compound; symmetry; case; method; result
Ba2As; I4/mmm; +1.5% biaxial strain in the (100) plane; HSE03; "density of states within about 0.2 eV of the Fermi level 0.421 states/eV per atom; energy relative to the unstrained cell 3.525 meV/atom; mean in-plane stress, positive in tension 1.029 GPa"
V2ZrN; P4/nmm; -; PET-OMAD-S (machine-learned potential); energy of formation -0.96 eV per atom
InY2RbS4; P-6m2; +1% biaxial strain in the (11-20) plane; r2SCAN meta-GGA; "lattice constant a 4.045 Å; lattice constant c 15.32 Å; density 3.905 g/cm³; mean distance to the nearest neighbour 2.893 Å; shortest distance from Y to its first shell of neighbours 2.762 Å; longest distance from Y to its first shell of neighbours 2.777 Å"
In4AsP3; Pm-3m; +2% uniaxial strain along [110], other dimensions held; OFR2; "density of states within about 0.2 eV of the Fermi level 0.592 states/eV per atom; energy relative to the unstrained cell 3.095 meV/atom; uniaxial stress, positive in tension 2.451 GPa"
InCu2Ni; P4/mmm; -; r2SCAN meta-GGA; volume 13.3 Å³ per atom
LiInS2; P-4m2; -; DFT-LDA; energy of formation -1.03 eV per atom
Ag2AuTeSe3Br; Cm; -; r2SCAN meta-GGA; energy of formation -0.14 eV per atom
3R-WS2; R3m; +1.2% biaxial strain in the (0001) plane; rev-vdW-DF2; "energy relative to the unstrained cell 4.208 meV/atom; mean in-plane stress, positive in tension 3.341 GPa"
PtSn2Zr2S10; P-3m1; at 1 GPa; vdW-DF-cx; volume 20.9 Å³ per atom
SrSnP2O8; P-3; -; DFT (PBEsol); "hole mass (harmonic mean over directions) 1.901 m_e; shear modulus (Hill average) 34.02 GPa; Young's modulus (Hill average) 83.78 GPa; elastic constant C11 104.5 GPa; elastic constant C12 15.91 GPa; elastic constant C13 36.14 GPa"
TeAsCl; P63mc; +1.2% uniaxial strain along [1-100]; HSE06+D3; "lattice constant a 3.902 Å; lattice constant c 12.34 Å; density 4.892 g/cm³; mean distance to the nearest neighbour 2.746 Å; shortest distance from Te to its first shell of neighbours 2.738 Å; longest distance from Te to its first shell of neighbours 2.748 Å"
RuHfTe; F-43m; -; WC; energy of formation -0.58 eV per atom